Computed values

CsTlP₂S₆ (Imm2, #44); PBE0@PBE; calculated min. direct gap 3.528 eV
CrN (I4/mmm, #139); HSEsol; magnetic moment 0.00 μB per atom
Mo₃InSe₃ (P6₃/m, #176); PET-OMAD-S (machine-learned potential) (remark: without LO-TO splitting); highest Γ-point phonon frequency 286 cm^-1
GeSi3 (Cm), -0.75% uniaxial strain along [100]; DFT-PBEsol; cell volume per atom 20.7 Å³ per atom
Fe2HgP2O8 (Fddd); PBE+U; magnetic moment 0.00 μB per atom
TiSiO₄ (Cmmm, #65); DFT-r2SCAN; electron effective mass 0.91 mₑ
anti-K2NiF4-type Ca₄Bi₂O; PET-OMAD-S (machine-learned potential); lowest zone-center optical phonon frequency (negative if imaginary) 59.70 cm^-1
Mg₂CdHg₃O₆ (R3, #146), (0001)-plane biaxial strain: +2%; PBE+D4; calculated band gap 0.00 eV